Simulation summary

## (3-aminopropyl)triethoxysilane adsorbed on Mo(110), with half a layer of O in threefold hollows (2×1), undissociated, 0.55 molecules/nm²
rev-vdW-DF2 results
shortest N-Mo bond length between adsorbate and surface: 2.29 Å

## (CH3)2NNH2 adsorbed on Mo/N-terminated β-Mo2N(001)
rev-vdW-DF2 results
minimum adsorbate–surface N–Mo distance: 2.29 Å
C–N bond length in the adsorbate: 1.48 Å
length of the N–N bond in the adsorbed state: 1.50 Å